GaGeMo (P3212) by r2SCAN meta-GGA -> g(E_F) 0.62 per eV per atom
Cr3O8Zn3 (R-3m) by r2SCAN+U -> g(E_F) 0.28 per eV per atom
C3Cr4Fe3Sc2 (C2/c) by r2SCAN meta-GGA -> g(E_F) 0.63 per eV per atom
Ca2Ga3Pt4Ta (P-4m2) by r2SCAN meta-GGA -> g(E_F) 0.49 per eV per atom
Bi3Ge3Sc10 (P-62m) by r2SCAN meta-GGA -> g(E_F) 0.76 per eV per atom
Ga2Pd7Zr (I4/mmm) by r2SCAN meta-GGA -> g(E_F) 0.35 per eV per atom
Sc5Ga2Sb (I4/mcm) by r2SCAN meta-GGA -> g(E_F) 0.83 per eV per atom
Zn13Al16 (I-43m) by r2SCAN meta-GGA -> g(E_F) 0.29 per eV per atom